{"formula": "α-cadmium indium selenide", "case": "same cell size and shape as MgIn2Se4", "xc": "mTASK", "calculated smallest direct gap [eV]": 2.297, "measured": "unstrained CdIn2Se4 (α, P-42m): smallest direct gap = 1.64 eV (optical absorption)"}
{"formula": "AlB2-type scandium diboride", "xc": "MACE-MPA-0 (machine-learned potential)", "formation energy [eV per atom]": -0.86, "measured": "formation enthalpy = -307 kJ/mol (AlB2 type, solution calorimetry)"}
{"formula": "CsRbVF2Br4", "sg": "I-4m2", "xc": "hybrid DFT (HSE06)", "formation energy [eV per atom]": -2.09}
{"formula": "PbHfS3", "sg": "R3c", "case": "-2.4% biaxial (0001) strain at constant perpendicular cell length", "xc": "GLLB-SC", "electron effective mass [electron masses]": 0.42}